DFT results

GGA-PBEsol predicts that the (010) facet of Cd₃Se₂Te (space group Imm2) (13.2-Å-thick slab) has an ionization energy of 5.4 eV.
GGA-PBEsol gives the (110) surface of KO (space group Cmce) (4.8 Å film) an electron affinity of 0.9 eV.
GGA-PBEsol gives the (110) surface of FeIr2Rh (space group Pmm2) (4.3 Å film) (remark: not the ground state) a mean distance to the nearest neighbour of 2.557 Å, a distance between the film's outermost nuclei of 2.151 Å and a shortest distance between two atoms of 2.547 Å.
OFR2 predicts that a Pb dopant on a Zr site (Pb_Zr) (next to 6 N) in HfZr₃CN₃ (space group P4mm) (1 of 12 replaced) (remark: doubtful: it includes the strain energy of another functional's geometry) has a substitution energy of 6.7 eV.
GGA-PBEsol gives Ag3Cu2 (space group P-3m1) a density of states within about 0.4 eV of the Fermi level of 0.305 states/eV per atom.
HISS gives Sr2MgZnBi4 (space group I-4m2) (remark: doubtful: the k-points may have missed a band edge, or a crossing of bands) a calculated smallest direct gap of 0.616 eV.
GGA-PBEsol predicts that the (001) facet of TiNb (space group P4/nmm) (12.8-Å-thick slab) has a surface energy of 1.7 J/m2.
GGA-PBEsol gives Hf₂TaNbCr₂N₆ (space group C2) a density of 11.05 g/cm³, a mean distance to the nearest neighbour of 2.113 Å, a lattice constant a of 5.356 Å, a lattice constant b of 9.139 Å, a lattice constant c of 5.326 Å and a β of the conventional cell of 109.3 °.